Calculated properties

Formula & Space group & System & Theory & Remark & Result \\
\hline
Ti$_{3}$Ru & Cmcm, no. 63 & Ni at the Ru position, 1 of 8 replaced & r²SCAN & - & N(E) within ~0.4 eV of E$_{F}$ 0.924 states/eV per atom \\
Ti3Se4 & P63/m & W substituting for Ti, 1 in 12 & rev-vdW-DF2 & doubtful: the average over energy may be far from the value at the Fermi level itself, and can even change the other way & N(E) within ~0.4 eV of E$_{F}$ 0.621 states/eV per atom \\
Y$_{4}$RuSe$_{3}$ & Cmmm, no. 65 & - & vdW-DF & - & N(E) within ~0.4 eV of E$_{F}$ 0.539 states/eV per atom \\
Ag$_{3}$Zn$_{2}$Al$_{6}$ & R-3m, no. 166 & Sn at the Zn position, 1 of 8 replaced & r²SCAN+D3(BJ)-ATM & - & N(E) within ~0.4 eV of E$_{F}$ 0.311 states/eV per atom \\
D0c Pt$_{3}$Al & - & Ni at the Al position, 25% Ni-doped & LDA & - & N(E) within ~0.4 eV of E$_{F}$ 0.915 states/eV per atom; spin polarization P close to the Fermi level -9.26 %; M$_{tot}$ per cell 0.810 μB; max. atomic spin moment m$_{s}$ 0.466 μB \\
Ba$_{2}$CuGe$_{3}$ & Fmmm, no. 69 & neutral vacant Ge site (site 1 of 2), 24-atom host supercell & r²SCAN & - & N(E) within ~0.4 eV of E$_{F}$ 0.368 states/eV per atom \\
Sc2IrAg & P4/mmm & - & r²SCAN & - & N(E) within ~0.4 eV of E$_{F}$ 0.574 states/eV per atom \\
Hf3CN2 & P4/mmm & neutral N vacancy (site 1 of 3), 48-atom cell & r²SCAN & - & N(E) within ~0.4 eV of E$_{F}$ 0.250 states/eV per atom \\
ZnAl & P4/nmm, no. 129 & neutral Al-on-Zn antisite defect, 32-atom host supercell & HSE & doubtful & N(E) within ~0.4 eV of E$_{F}$ 0.302 states/eV per atom \\
Ti$_{2}$Sn$_{3}$S$_{6}$Se$_{4}$ & P-1, no. 2 & - & rVV10 & - & N(E) within ~0.4 eV of E$_{F}$ 0.251 states/eV per atom \\
MgPtCuIn & F-43m & Ni substituting for Cu, 1 in 8 & r²SCAN+rVV10 & - & N(E) within ~0.4 eV of E$_{F}$ 0.306 states/eV per atom \\
Nb$_{2}$MoZn & P4/mmm, no. 123 & Cu at the Zn position, 25% Cu-doped & r²SCAN+SOC & - & N(E) within ~0.4 eV of E$_{F}$ 0.567 states/eV per atom \\
PdAl$_{5}$ & I4/mcm, no. 140 & Zn at the Pd position, 1 of 8 replaced & HISS & - & N(E) within ~0.4 eV of E$_{F}$ 0.205 states/eV per atom \\
Sc$_{3}$ZrGe$_{2}$C$_{2}$ & P3m1, no. 156 & Hf at the Sc position (site 1 of 3), 1 of 12 replaced & optB88-vdW & - & N(E) within ~0.4 eV of E$_{F}$ 0.281 states/eV per atom \\
SrNiGe$_{2}$ & R-3m, no. 166 & - & MS-B86bl & - & N(E) within ~0.4 eV of E$_{F}$ 0.333 states/eV per atom \\
FeCo3Ga4 & P4/mmm & - & GGA-PBEsol & - & N(E) within ~0.4 eV of E$_{F}$ 0.695 states/eV per atom; max. atomic spin moment m$_{s}$ 0.071 μB \\